Relaxed structures from a DFT study of interstitial O near the interface of amorphous SiO2 on amorphous InGaZnO4

They can include metastable forms and reference structures, such as a clean host or a free molecule. Learned potentials proposed many of the starting structures, and made any amorphous part.

A periodic cell (Ga20In20O151Si35Zn20, charge +1, net moment 1 μB), relaxed in r2SCAN:
246
Lattice="11 0 0 0 11 0 0 0 26.3236" pbc="T T T"
O 6.866 4.549 0.004
Si 9.317 10.098 0.104
O 7.622 9.981 0.177
O 4.718 10.292 0.151
O 6.718 1.907 0.44
O 9.758 0.565 0.464
O 1.559 7.481 0.538
Zn 8.836 2.161 0.65
O 4.632 3.767 0.607
Zn 0.461 5.796 0.585
Ga 6.282 0.167 0.736
O 2.145 2.514 0.754
O 2.05 10.419 0.831
In 5.42 5.815 0.939
O 9.561 6.032 1.026
O 6.676 7.477 1.177
O 10.012 9.055 1.17
In 8.668 7.59 1.94
Ga 0.929 8.778 1.887
Zn 3.023 3.902 1.973
In 1.883 1.026 2.213
O 9.085 3.251 2.218
O 1.091 4.768 2.213
O 6.077 10.831 2.508
O 4.334 5.452 2.699
Zn 4.611 9.434 2.651
O 2.697 8.5 2.841
Ga 10.717 3.659 2.901
O 10.959 7.533 3.105
O 6.044 2.91 3.184
O 0.735 10.302 3.167
O 3.51 10.973 3.322
O 0.514 2.089 3.414
O 3.196 2.583 3.447
Zn 7.894 2.534 3.515
Zn 3.684 7.045 3.727
O 8.193 8.586 3.716
Ga 5.596 4.576 3.799
Zn 0.835 5.969 3.875
Zn 7.417 10.331 3.878
In 5.047 1.261 3.978
O 7.06 5.699 3.951
O 5.143 8.288 4.212
Ga 2.258 9.874 4.165
O 8.591 0.855 4.251
O 10.38 4.607 4.527
In 10.672 0.644 4.691
In 9.994 8.226 4.831
O 2.435 6.206 4.942
Zn 6.839 7.476 4.854
Ga 2.581 2.263 5.157
O 6.16 10.955 5.276
O 1.804 0.611 5.422
In 8.421 5.024 5.432
O 4.808 4.665 5.465
O 7.334 3.204 5.581
O 2.705 9.052 5.725
O 10.704 9.862 5.801
O 4.3 1.977 5.923
Zn 5.012 9.384 5.917
O 8.633 7.044 5.961
O 0.216 7.055 6.17
In 7.944 1.288 6.349
O 10.132 1.93 6.316
O 1.91 3.604 6.287
Zn 10.905 3.721 6.317
Ga 3.18 5.032 6.259
Ga 1.926 7.573 6.524
Ga 5.665 3.535 6.714
O 6.227 7.996 6.85
O 9.486 4.82 7.33
In 2.045 10.543 7.262
O 8.261 10.498 7.322
O 2.995 6.39 7.467
Ga 4.555 1.04 7.637
O 6.195 1.868 7.63
O 6.664 4.94 7.609
Ga 10.025 6.691 7.568
O 4.284 10.222 7.561
Zn 10.101 9.875 7.658
Ga 7.54 8.882 7.779
O 4.064 3.95 7.915
Zn 5.754 6.623 8.223
O 1.635 8.664 8.215
O 2.811 1.321 8.266
Zn 10.412 1.718 8.314
Ga 2.434 3.103 8.43
O 9.213 8.194 8.403
O 0.376 0.064 8.459
O 8.529 2.228 8.499
Ga 8.024 4.057 8.57
O 0.603 3.305 8.727
O 0.358 6.228 8.871
O 4.425 7.688 9.342
In 2.329 6.979 9.415
Ga 6.878 1.481 9.46
O 6.859 9.24 9.471
O 5.098 0.785 9.718
Ga 10.832 4.684 9.702
In 4.786 9.697 9.69
Zn 4.866 4.123 9.826
O 6.651 3.358 9.902
O 8.992 4.849 9.969
Zn 1.016 9.666 9.959
O 3.139 3.139 10.264
O 6.491 6.283 10.28
O 3.655 5.655 10.655
In 8.508 9.302 10.713
O 2.87 10.16 10.686
O 10.34 10.251 10.755
O 7.806 0.764 10.941
In 3.151 1.182 10.879
Ga 4.97 6.958 11.041
Ga 8.009 5.863 11.221
O 1.494 8.011 11.152
O 0.653 4.998 11.33
O 9.891 2.593 11.397
Ga 10.531 0.874 11.643
Zn 2.518 4.372 11.609
O 9.095 7.292 11.624
In 7.851 2.843 11.671
O 1.263 1.478 11.883
O 4.795 8.644 11.906
O 5.87 2.533 12.422
In 0.198 6.889 12.361
O 7.673 4.715 12.61
O 7.561 9.359 12.578
Zn 10.86 3.776 12.673
In 2.731 8.963 12.709
Zn 7.867 0.278 13.034
O 3.656 1.159 12.961
O 4.954 6.43 13.048
O 9.884 0.075 13.264
O 4.382 5.253 13.303
O 5.97 0.091 13.527
Si 5.161 1.514 13.491
O 2.201 4.113 13.521
O 2.17 6.826 13.488
Zn 8.547 7.966 13.547
Ga 5.797 9.217 13.452
O 10.445 8.427 13.648
O 10.318 5.464 13.656
O 1.347 10.271 13.759
In 1.801 1.581 13.946
O 8.178 2.127 13.942
Si 2.812 5.489 14.127
Si 10.778 9.95 14.076
O 10.865 2.57 14.18
In 6.587 3.772 14.27
O 4.075 9.225 14.434
O 6.734 7.912 14.478
O 5.213 2.35 14.856
Si 9.445 2.477 14.936
Si 9.76 5.406 15.167
O 8.979 3.991 15.412
O 6.259 5.382 15.391
O 8.657 6.602 15.379
Si 7.007 6.755 15.608
O 10.29 10.083 15.619
O 3.21 5.601 15.658
O 2.196 1.908 15.868
Si 4.056 9.635 16.036
O 9.588 1.54 16.229
O 0.006 5.514 16.173
O 5.352 10.568 16.249
O 2.727 10.418 16.503
O 7.849 10.675 16.587
Si 9.43 10.981 16.655
O 4.247 8.354 16.987
Si 2.475 0.932 17.096
O 4.371 3.699 17.102
O 6.655 7.289 17.086
Si 3.508 5.042 17.158
Si 6.454 0.147 17.267
O 6.292 1.757 17.412
Si 0.506 5.4 17.703
O 2.023 4.829 17.789
Si 5.24 7.437 17.877
O 3.771 1.343 17.995
Si 4.932 2.467 17.97
O 4.398 6.069 18.038
O 1.235 0.959 18.127
O 9.96 10.7 18.144
O 0.477 6.91 18.291
O 10.494 4.454 18.533
O 6.322 10.533 18.76
Si 10.939 0.656 19.015
O 10.056 1.977 19.328
O 5.675 8.056 19.314
O 5.296 3.016 19.454
O 2.513 8.028 19.606
Si 1.056 7.321 19.734
Si 10.3 3.486 19.816
Si 5.763 9.575 19.922
O 4.229 9.893 20.348
O 0.381 10.964 20.392
O 3.099 4.034 20.463
O 0.069 8.352 20.491
O 1.23 5.979 20.606
O 0.635 3.453 20.718
Si 4.672 3.806 20.703
O 9.066 4.019 20.74
O 5.302 5.291 20.896
Si 3.254 8.725 20.879
Si 1.73 4.543 21.127
Si 0.563 9.667 21.319
O 6.619 9.741 21.276
O 4.014 7.563 21.727
O 2.104 9.43 21.768
O 4.9 2.965 22.063
Si 5.011 6.346 22.087
Si 8.778 3.913 22.327
O 6.457 6.942 22.454
O 7.487 2.992 22.595
O 1.895 4.691 22.722
O 10.734 9.861 22.667
Si 6.662 10.327 22.805
O 5.993 0.796 22.915
O 8.879 8.015 22.87
Si 6.047 2.393 23.04
O 10.122 3.38 23.047
O 8.512 5.375 23.043
O 8.241 10.568 23.122
Si 7.837 6.851 23.245
O 4.368 5.512 23.349
Si 9.381 9.472 23.411
Si 2.911 5.033 23.916
O 5.997 9.335 23.874
O 5.718 2.857 24.562
Si 10.553 3.419 24.612
O 2.372 6.329 24.748
O 2.955 3.677 24.818
O 0.721 2.33 24.855
O 7.573 6.906 24.857
O 9.693 9.449 24.99
O 2.833 9.076 25.102
O 2.979 0.908 25.17
O 10.899 4.916 25.191
O 9.122 3.167 25.376
Si 2.231 2.355 25.458
In 8.706 5.264 25.672
Si 2.758 7.562 25.727
In 6.199 8.44 25.665
Si 3.13 10.459 25.934
Si 5.928 3.212 26.122
O 4.314 7.281 26.213

A periodic cell (Ga20In20O151Si35Zn20, charge +1, net moment 1 μB), relaxed in r2SCAN:
246
Lattice="11 0 0 0 11 0 0 0 26.3236" pbc="T T T"
Si 9.317 10.101 0.114
O 4.73 10.303 0.107
O 7.623 9.989 0.182
O 6.718 1.914 0.426
O 9.764 0.569 0.468
O 1.552 7.492 0.528
Zn 8.836 2.164 0.632
O 4.631 3.774 0.596
Zn 0.458 5.802 0.577
Ga 6.279 0.176 0.725
O 2.15 2.515 0.737
O 2.073 10.429 0.82
In 5.41 5.822 0.931
O 9.556 6.037 1.012
O 6.651 7.492 1.175
O 10.007 9.057 1.179
In 8.648 7.588 1.917
Ga 0.926 8.764 1.888
Zn 3.017 3.901 1.963
In 1.898 1.024 2.199
O 9.078 3.256 2.2
O 1.089 4.764 2.195
O 6.065 10.821 2.494
O 4.322 5.447 2.689
Zn 4.618 9.415 2.66
O 2.715 8.49 2.83
Ga 10.716 3.651 2.875
O 10.975 7.52 3.098
O 6.028 2.893 3.164
O 0.74 10.284 3.156
O 3.516 10.962 3.325
O 0.506 2.075 3.377
O 3.182 2.571 3.433
Zn 7.884 2.534 3.491
Zn 3.686 7.034 3.733
O 8.187 8.579 3.691
Ga 5.583 4.56 3.781
Zn 7.426 10.323 3.84
O 7.046 5.679 3.922
Zn 0.839 5.953 3.87
In 5.049 1.248 3.979
O 8.588 0.852 4.219
O 5.146 8.275 4.231
Ga 2.263 9.862 4.152
O 10.388 4.588 4.505
In 10.667 0.635 4.655
Zn 6.852 7.457 4.848
In 9.989 8.211 4.809
O 2.437 6.187 4.938
Ga 2.564 2.244 5.143
O 6.192 10.944 5.266
O 1.778 0.593 5.411
In 8.424 4.996 5.392
O 4.8 4.635 5.452
O 7.337 3.184 5.551
O 2.662 9.042 5.719
O 10.581 9.881 5.794
O 4.275 1.943 5.905
O 8.625 7.008 5.896
Zn 5.046 9.377 5.921
O 0.217 7.053 6.149
In 7.951 1.257 6.317
O 10.138 1.907 6.294
O 1.9 3.587 6.274
Zn 10.901 3.702 6.297
Ga 3.175 5.007 6.256
Ga 1.929 7.55 6.519
Ga 5.675 3.524 6.698
O 6.247 7.995 6.867
O 9.493 4.812 7.299
In 2.016 10.528 7.254
O 3.005 6.374 7.458
Ga 10.03 6.67 7.539
O 4.269 10.206 7.534
O 8.178 10.56 7.502
Ga 4.529 1.028 7.624
O 6.179 1.85 7.574
O 6.666 4.921 7.591
Zn 10.05 9.881 7.663
Ga 7.536 8.866 7.84
O 4.061 3.921 7.911
Zn 5.766 6.605 8.217
O 1.646 8.653 8.219
O 2.785 1.3 8.26
Zn 10.412 1.707 8.298
O 9.224 8.172 8.329
O 8.535 2.243 8.441
O 0.35 0.035 8.476
Ga 2.435 3.085 8.45
Ga 8.034 4.055 8.553
O 0.606 3.285 8.738
O 0.372 6.216 8.85
Ga 6.89 1.447 9.341
O 4.433 7.67 9.34
In 2.336 6.967 9.408
O 6.828 9.109 9.545
O 5.083 0.764 9.667
Ga 10.851 4.684 9.691
In 4.766 9.678 9.657
Zn 4.876 4.106 9.82
O 6.654 3.305 9.876
O 9.012 4.838 9.944
Zn 0.993 9.632 9.961
O 6.475 6.169 10.248
O 3.142 3.123 10.282
O 3.631 5.651 10.633
O 2.885 10.135 10.723
O 7.764 0.681 10.8
In 8.396 9.543 10.806
O 10.347 10.225 10.83
In 3.165 1.165 10.893
Ga 4.992 6.91 11.027
O 1.48 7.987 11.142
Ga 8.01 5.813 11.207
O 9.841 2.515 11.411
O 0.636 4.97 11.35
In 7.799 2.697 11.639
Zn 2.529 4.373 11.639
Ga 10.553 0.843 11.699
O 9.027 7.271 11.666
O 1.273 1.468 11.909
O 4.798 8.526 11.972
In 0.14 6.903 12.341
O 5.859 2.475 12.425
Zn 10.724 3.786 12.631
O 7.746 4.599 12.572
In 2.716 8.94 12.722
O 7.583 9.424 12.716
O 5.113 5.656 12.755
O 3.645 1.133 12.989
O 9.903 0.083 13.352
Zn 7.895 0.221 13.495
Si 5.144 1.491 13.526
O 2.527 4.314 13.534
Zn 8.522 7.911 13.544
Ga 5.773 9.175 13.487
O 5.946 0.067 13.6
O 4.375 6.372 13.597
O 2.002 6.988 13.613
O 10.317 5.464 13.667
O 10.412 8.422 13.67
O 1.342 10.252 13.799
In 1.782 1.508 13.971
O 8.203 2.115 14.03
Si 10.78 9.916 14.132
O 10.9 2.62 14.163
In 6.585 3.769 14.22
Si 2.844 5.73 14.2
O 6.7 7.851 14.478
O 4.063 9.229 14.468
O 5.225 2.355 14.866
Si 9.505 2.504 14.974
Si 9.782 5.423 15.185
O 6.268 5.334 15.402
O 8.651 6.593 15.389
O 9.033 4 15.462
Si 6.999 6.718 15.618
O 10.298 10.047 15.681
O 3.152 5.749 15.759
O 2.155 1.889 15.884
Si 4.059 9.638 16.068
O 9.704 1.543 16.242
O 0.029 5.576 16.183
O 5.354 10.577 16.277
O 2.731 10.417 16.544
O 7.859 10.77 16.533
Si 9.456 0 16.683
O 4.268 8.359 17.017
Si 2.461 0.932 17.123
O 4.327 3.738 17.091
O 6.654 7.251 17.097
Si 3.482 5.091 17.207
Si 6.461 0.19 17.266
O 6.274 1.795 17.411
Si 0.501 5.453 17.72
O 2.004 4.853 17.849
Si 5.255 7.437 17.907
O 3.758 1.378 18.001
Si 4.909 2.511 17.957
O 4.399 6.082 18.107
O 1.228 0.938 18.163
O 9.923 10.727 18.192
O 0.484 6.964 18.305
O 10.46 4.519 18.531
O 6.386 10.555 18.753
Si 10.917 0.69 19.048
O 10.05 2.03 19.313
O 5.721 8.08 19.323
O 5.287 3.066 19.436
O 2.533 8.077 19.604
Si 1.077 7.372 19.742
Si 10.285 3.539 19.807
Si 5.809 9.602 19.916
O 4.272 9.929 20.329
O 0.332 0.027 20.448
O 3.099 4.065 20.471
O 0.095 8.408 20.5
O 1.25 6.032 20.618
O 0.628 3.507 20.695
Si 4.674 3.84 20.699
O 9.057 4.064 20.739
O 5.304 5.324 20.896
Si 3.281 8.778 20.871
Si 1.729 4.583 21.123
Si 0.58 9.716 21.341
O 6.659 9.768 21.271
O 4.028 7.61 21.725
O 2.138 9.508 21.748
O 4.91 2.984 22.047
Si 5.011 6.38 22.086
Si 8.779 3.941 22.326
O 6.46 6.962 22.461
O 7.491 3.018 22.59
O 1.881 4.708 22.721
O 10.775 9.856 22.709
Si 6.695 10.352 22.801
O 6.015 0.816 22.904
O 8.885 8.034 22.871
Si 6.054 2.413 23.03
O 10.127 3.401 23.033
O 8.514 5.396 23.059
O 8.275 10.593 23.119
O 4.355 5.54 23.338
Si 7.839 6.877 23.253
Si 9.4 9.484 23.422
Si 2.903 5.05 23.909
O 6.03 9.355 23.863
O 5.718 2.873 24.55
Si 10.556 3.427 24.6
O 2.36 6.34 24.744
O 0.724 2.338 24.838
O 2.956 3.69 24.805
O 7.574 6.929 24.864
O 9.693 9.448 25.003
O 2.981 0.918 25.146
O 2.829 9.085 25.086
O 10.899 4.921 25.185
Si 2.233 2.364 25.442
O 9.123 3.17 25.358
In 8.704 5.268 25.656
Si 2.752 7.575 25.718
In 6.187 8.459 25.66
Si 3.137 10.47 25.912
Si 5.928 3.223 26.112
O 4.306 7.29 26.201
O 6.864 4.56 26.319

A periodic cell (Ga20In20O151Si35Zn20, charge +2), relaxed in r2SCAN:
246
Lattice="11 0 0 0 11 0 0 0 26.3236" pbc="T T T"
O 6.863 4.556 0.017
Si 9.304 10.111 0.11
O 7.61 9.996 0.18
O 4.667 10.292 0.248
O 6.702 1.919 0.441
O 9.744 0.573 0.508
O 4.622 3.786 0.616
Zn 0.461 5.8 0.58
O 1.55 7.484 0.553
Ga 6.269 0.179 0.737
Zn 8.818 2.172 0.657
O 2.116 2.529 0.757
O 1.986 10.42 0.831
In 5.424 5.829 0.944
O 9.563 6.02 1.052
O 6.695 7.479 1.193
O 10 9.06 1.169
Ga 0.905 8.806 1.876
Zn 3.017 3.921 1.956
In 8.685 7.59 1.971
In 1.841 1.045 2.203
O 9.092 3.236 2.24
O 1.085 4.786 2.229
O 6.08 10.87 2.518
Zn 4.569 9.478 2.569
O 4.33 5.483 2.703
O 2.65 8.527 2.84
Ga 10.713 3.682 2.924
O 10.918 7.564 3.126
O 6.052 2.95 3.193
O 0.703 10.338 3.175
O 3.482 -0.001 3.291
O 3.208 2.611 3.428
O 0.539 2.134 3.479
Zn 7.89 2.55 3.539
Zn 3.661 7.078 3.698
Ga 5.585 4.611 3.801
O 8.189 8.603 3.751
In 5.026 1.292 3.934
Zn 0.817 6.001 3.864
Zn 7.392 10.346 3.893
O 7.057 5.732 3.978
O 5.118 8.337 4.154
Ga 2.24 9.903 4.159
O 8.582 0.863 4.27
O 10.352 4.639 4.542
In 10.666 0.647 4.705
Zn 6.797 7.511 4.82
O 2.42 6.239 4.936
In 9.986 8.255 4.874
Ga 2.549 2.294 5.115
O 6.117 10.987 5.268
O 1.818 0.628 5.415
O 4.803 4.707 5.471
In 8.4 5.064 5.465
O 7.331 3.218 5.6
O 2.717 9.068 5.714
O 10.806 9.861 5.83
O 4.292 2.021 5.892
Zn 4.966 9.4 5.871
O 8.633 7.085 6.044
Ga 3.159 5.042 6.242
O 0.212 7.066 6.202
O 10.128 1.932 6.334
O 1.891 3.622 6.266
Zn 10.889 3.732 6.308
In 7.931 1.298 6.363
Ga 1.933 7.583 6.496
Ga 5.648 3.535 6.691
O 6.19 8.002 6.797
O 8.305 10.414 7.116
In 2.009 10.55 7.244
O 9.469 4.823 7.35
O 3.001 6.405 7.455
O 4.282 10.234 7.536
Ga 4.525 1.051 7.556
O 6.167 1.86 7.642
O 6.645 4.93 7.615
Ga 10.018 6.7 7.596
Ga 7.531 8.874 7.707
Zn 10.105 9.881 7.663
O 4.04 3.94 7.901
O 2.805 1.312 8.244
Zn 5.727 6.62 8.155
O 1.64 8.679 8.22
Zn 10.399 1.726 8.328
Ga 2.423 3.088 8.433
O 0.362 0.072 8.49
O 8.5 2.202 8.494
O 9.191 8.21 8.469
Ga 8.019 4.046 8.565
O 0.598 3.304 8.72
O 0.341 6.237 8.905
O 4.454 7.698 9.316
In 2.333 6.996 9.394
O 6.877 9.367 9.383
Ga 6.825 1.485 9.477
In 4.789 9.707 9.632
Ga 10.856 4.673 9.721
O 5.072 0.786 9.764
Zn 4.845 4.084 9.774
O 6.636 3.37 9.916
O 9.008 4.772 9.994
Zn 1.027 9.654 9.973
O 6.592 6.381 10.228
O 3.127 3.119 10.27
O 3.676 5.651 10.562
In 8.544 9.125 10.613
O 2.899 10.131 10.713
O 10.323 10.198 10.753
In 3.178 1.165 10.903
O 7.787 0.82 10.952
Ga 5.024 6.931 10.99
O 1.505 7.984 11.149
Ga 8.033 5.833 11.204
O 0.7 4.959 11.35
O 9.93 2.54 11.382
Ga 10.545 0.815 11.64
Zn 2.604 4.385 11.632
O 9.146 7.233 11.61
In 7.888 2.848 11.661
O 1.283 1.403 11.906
O 4.779 8.491 11.983
In 0.217 6.859 12.368
O 5.892 2.523 12.472
O 7.549 9.296 12.473
Zn 10.891 3.729 12.645
O 7.693 4.709 12.615
O 5.011 5.593 12.602
In 2.743 8.956 12.715
Zn 7.885 0.21 12.939
O 3.687 1.124 12.993
O 9.889 0.042 13.271
Ga 5.8 9.167 13.447
O 6.01 0.042 13.511
Si 5.196 1.464 13.514
O 2.532 4.285 13.523
Zn 8.543 7.956 13.515
O 4.496 6.225 13.642
O 2.107 6.956 13.586
O 10.426 8.391 13.643
O 10.349 5.414 13.656
O 1.332 10.225 13.797
O 8.236 2.093 13.899
In 1.803 1.432 13.971
Si 10.756 9.905 14.097
O 10.931 2.565 14.171
Si 2.897 5.68 14.208
In 6.692 3.708 14.315
O 6.777 7.911 14.478
O 4.092 9.24 14.452
O 5.302 2.289 14.887
Si 9.497 2.434 14.906
Si 9.778 5.366 15.166
O 6.222 5.382 15.302
O 8.985 3.943 15.384
O 8.654 6.538 15.372
Si 7.014 6.733 15.595
O 10.249 10.023 15.63
O 3.17 5.726 15.765
O 2.243 1.891 15.851
Si 4.076 9.642 16.058
O 9.642 1.502 16.197
O 0.007 5.477 16.186
O 5.356 10.597 16.271
O 2.74 10.413 16.531
O 7.845 10.706 16.628
Si 9.433 10.961 16.671
O 4.288 8.352 16.993
Si 2.489 0.936 17.108
O 4.357 3.733 17.096
O 6.655 7.219 17.081
Si 3.49 5.075 17.224
Si 6.448 0.181 17.3
O 6.287 1.797 17.424
Si 0.49 5.391 17.727
O 2.008 4.824 17.844
Si 5.26 7.431 17.901
O 3.772 1.37 18.008
Si 4.921 2.505 17.98
O 1.23 0.989 18.108
O 4.398 6.081 18.11
O 9.983 10.691 18.151
O 0.448 6.907 18.297
O 10.471 4.445 18.543
O 6.305 10.58 18.794
Si 10.953 0.664 19.018
O 10.054 1.971 19.337
O 5.723 8.079 19.312
O 5.278 3.06 19.459
O 2.487 8.014 19.614
Si 1.02 7.328 19.743
Si 10.293 3.48 19.831
Si 5.752 9.593 19.938
O 4.205 9.879 20.332
O 0.424 10.978 20.387
O 3.097 4.103 20.482
O 0.042 8.377 20.487
O 1.171 5.991 20.629
O 0.637 3.455 20.723
Si 4.665 3.839 20.72
O 9.057 4.012 20.747
O 5.335 5.303 20.927
Si 3.234 8.714 20.882
Si 1.709 4.566 21.142
Si 0.556 9.68 21.321
O 6.582 9.754 21.308
O 4.01 7.562 21.725
O 2.089 9.412 21.782
O 4.876 2.975 22.067
Si 5.013 6.359 22.109
Si 8.762 3.919 22.332
O 6.444 6.974 22.5
O 7.465 3.009 22.606
O 1.875 4.706 22.74
O 10.711 9.9 22.655
Si 6.633 10.345 22.834
O 5.967 0.814 22.936
O 8.878 8.033 22.883
Si 6.025 2.411 23.047
O 8.507 5.386 23.041
O 10.104 3.381 23.055
O 8.214 10.58 23.143
Si 7.843 6.864 23.254
O 4.357 5.52 23.363
Si 9.37 9.498 23.413
Si 2.902 5.035 23.927
O 5.961 9.373 23.92
O 5.697 2.881 24.568
Si 10.543 3.417 24.615
O 2.946 3.673 24.822
O 2.37 6.321 24.779
O 0.709 2.325 24.854
O 7.594 6.916 24.873
O 9.696 9.487 24.993
O 2.825 9.077 25.122
O 2.971 0.907 25.198
O 10.889 4.915 25.198
O 9.116 3.169 25.39
Si 2.216 2.356 25.459
In 8.706 5.269 25.686
Si 2.755 7.563 25.745
In 6.218 8.431 25.675
Si 3.099 10.458 25.959
Si 5.915 3.228 26.125
O 4.314 7.298 26.236

A periodic cell (Ga20In20O151Si35Zn20), relaxed in r2SCAN:
246
Lattice="11 0 0 0 11 0 0 0 26.3236" pbc="T T T"
Si 9.314 10.091 0.111
O 4.742 10.307 0.086
O 7.62 9.982 0.175
O 9.757 0.564 0.439
O 6.715 1.908 0.406
O 1.548 7.49 0.53
Zn 8.835 2.16 0.635
O 4.631 3.769 0.588
Zn 0.454 5.795 0.595
Ga 6.282 0.173 0.731
O 2.16 2.513 0.739
O 2.089 10.438 0.818
In 5.41 5.816 0.94
O 9.55 6.036 1.009
O 6.652 7.485 1.173
O 10.002 9.054 1.183
In 8.648 7.583 1.928
Ga 0.93 8.745 1.909
Zn 3.011 3.894 1.981
In 1.911 1.018 2.209
O 9.061 3.245 2.203
O 1.079 4.749 2.199
O 6.079 10.803 2.495
O 4.323 5.425 2.69
Zn 4.638 9.396 2.692
O 2.72 8.476 2.834
Ga 10.706 3.631 2.879
O 10.969 7.5 3.096
O 6.027 2.866 3.156
O 0.754 10.269 3.151
O 0.48 2.042 3.35
O 3.531 10.946 3.323
O 3.173 2.553 3.443
Zn 7.886 2.511 3.513
Zn 3.686 7.016 3.742
O 8.189 8.566 3.697
Ga 5.586 4.532 3.784
O 7.047 5.651 3.921
Zn 0.822 5.93 3.9
Zn 7.426 10.307 3.869
In 5.06 1.226 3.997
O 8.594 0.829 4.237
O 5.157 8.241 4.238
Ga 2.271 9.857 4.161
O 10.38 4.562 4.504
In 10.678 0.615 4.668
In 9.989 8.192 4.818
O 2.442 6.159 4.929
Zn 6.856 7.428 4.867
Ga 2.592 2.232 5.171
O 6.176 10.907 5.273
O 1.801 0.578 5.404
In 8.413 4.968 5.413
O 7.335 3.146 5.543
O 4.803 4.604 5.451
O 2.699 9.023 5.713
O 10.662 9.842 5.782
O 4.301 1.924 5.921
O 8.625 6.985 5.883
Zn 5.043 9.338 5.952
O 0.229 7.013 6.13
O 10.158 1.887 6.3
O 1.909 3.583 6.265
Zn 10.916 3.684 6.308
Ga 3.188 4.998 6.267
In 7.972 1.249 6.352
Ga 1.933 7.542 6.516
Ga 5.671 3.498 6.714
O 6.255 7.96 6.882
O 9.507 4.782 7.284
In 2.046 10.509 7.261
O 3.045 6.389 7.438
O 8.242 10.487 7.403
Ga 10.06 6.626 7.545
O 6.193 1.828 7.604
O 6.686 4.892 7.58
O 4.279 10.175 7.566
Ga 4.553 0.992 7.661
Zn 10.101 9.829 7.657
Ga 7.565 8.835 7.831
O 4.066 3.911 7.915
O 2.801 1.291 8.242
O 1.626 8.63 8.191
Zn 10.426 1.683 8.315
Zn 5.778 6.6 8.274
O 9.252 8.128 8.312
O 8.545 2.212 8.442
O 0.373 0.018 8.464
Ga 2.455 3.067 8.484
Ga 8.037 4.028 8.574
O 0.62 3.261 8.739
O 0.414 6.164 8.819
Ga 6.885 1.461 9.404
In 2.354 6.961 9.399
O 4.436 7.661 9.39
O 6.868 9.133 9.525
O 5.089 0.742 9.69
Ga 10.871 4.659 9.703
In 4.796 9.646 9.734
Zn 4.891 4.101 9.838
O 6.682 3.31 9.9
O 9.033 4.874 9.907
Zn 1.001 9.625 9.97
O 6.456 6.167 10.226
O 3.156 3.095 10.298
O 3.604 5.619 10.565
O 2.875 10.129 10.727
O 7.771 0.677 10.838
In 8.405 9.517 10.837
O 10.339 10.236 10.791
In 3.181 1.149 10.932
Ga 4.964 6.836 11.117
O 1.465 7.976 11.115
Ga 8.003 5.819 11.171
O 9.858 2.529 11.364
O 0.649 4.962 11.354
Zn 2.558 4.384 11.65
Ga 10.544 0.847 11.68
O 9.008 7.285 11.652
In 7.82 2.665 11.751
O 1.273 1.44 11.906
O 4.809 8.562 11.957
O 5.78 2.474 12.334
In 0.145 6.897 12.35
O 7.737 4.612 12.534
Zn 10.739 3.779 12.628
O 5.207 5.757 12.742
In 2.72 8.915 12.726
O 7.563 9.422 12.732
O 3.637 1.109 13.021
O 9.917 0.055 13.319
Zn 7.9 0.202 13.518
Si 5.142 1.519 13.521
O 2.631 4.418 13.522
Ga 5.76 9.177 13.509
O 5.946 0.098 13.632
O 1.948 7.059 13.624
Zn 8.502 7.892 13.554
O 10.3 5.457 13.652
O 4.415 6.508 13.705
O 10.387 8.412 13.655
O 1.338 10.226 13.818
O 8.232 2.082 13.939
In 6.141 4.122 13.912
In 1.752 1.453 13.974
O 10.9 2.6 14.139
Si 10.769 9.897 14.121
Si 2.926 5.861 14.16
O 6.719 7.898 14.539
O 4.055 9.261 14.481
O 5.205 2.488 14.786
Si 9.473 2.505 14.924
Si 9.775 5.411 15.177
O 8.659 6.599 15.389
O 9.073 3.985 15.466
O 6.309 5.332 15.488
Si 7.011 6.733 15.652
O 10.263 10.031 15.665
O 3.09 5.816 15.761
O 2.142 1.879 15.878
Si 4.052 9.659 16.077
O 9.679 1.533 16.195
O 0.021 5.606 16.176
O 5.325 10.627 16.283
O 7.836 10.77 16.547
O 2.72 10.419 16.58
Si 9.436 0.004 16.659
O 4.292 8.388 17.027
Si 2.455 0.947 17.129
O 4.294 3.773 17.06
O 6.682 7.273 17.14
Si 3.461 5.138 17.176
Si 6.443 0.22 17.266
O 6.26 1.825 17.395
Si 0.495 5.473 17.703
Si 4.898 2.556 17.921
O 1.998 4.882 17.859
Si 5.265 7.45 17.912
O 3.75 1.417 17.995
O 4.393 6.104 18.099
O 1.229 0.964 18.181
O 9.921 10.745 18.169
O 0.471 6.98 18.31
O 10.456 4.541 18.527
O 6.362 10.586 18.758
Si 10.903 0.705 19.035
O 10.037 2.045 19.308
O 5.705 8.098 19.34
O 5.281 3.113 19.402
O 2.524 8.096 19.61
Si 1.071 7.381 19.742
Si 10.28 3.556 19.794
Si 5.796 9.624 19.916
O 4.262 9.952 20.345
O 0.302 0.033 20.439
O 3.091 4.062 20.482
O 0.087 8.411 20.507
O 1.255 6.047 20.626
O 0.617 3.52 20.691
Si 4.672 3.859 20.678
O 9.055 4.077 20.738
O 5.283 5.35 20.885
Si 3.27 8.798 20.875
Si 1.721 4.591 21.121
Si 0.564 9.728 21.335
O 6.654 9.787 21.271
O 4.013 7.632 21.738
O 2.122 9.532 21.747
O 4.934 2.995 22.02
Si 4.995 6.396 22.083
Si 8.784 3.945 22.324
O 6.449 6.965 22.459
O 7.506 3.009 22.59
O 1.868 4.712 22.723
O 10.759 9.866 22.706
Si 6.685 10.356 22.805
O 6.008 0.822 22.912
O 8.875 8.035 22.863
Si 6.058 2.421 23.02
O 10.132 3.411 23.036
O 8.505 5.398 23.058
O 8.264 10.593 23.133
O 4.344 5.546 23.33
Si 7.829 6.879 23.25
Si 9.39 9.481 23.423
Si 2.894 5.055 23.907
O 6.02 9.351 23.859
O 5.717 2.892 24.536
Si 10.558 3.433 24.604
O 2.355 6.347 24.741
O 0.726 2.343 24.841
O 2.954 3.695 24.802
O 7.568 6.931 24.861
O 9.689 9.427 25.002
O 2.985 0.922 25.137
O 2.831 9.086 25.088
O 10.901 4.926 25.189
Si 2.237 2.367 25.444
O 9.126 3.172 25.361
In 8.701 5.27 25.655
Si 2.749 7.577 25.722
In 6.179 8.46 25.664
Si 3.145 10.476 25.909
Si 5.927 3.222 26.103
O 4.303 7.285 26.204
O 6.864 4.559 26.315
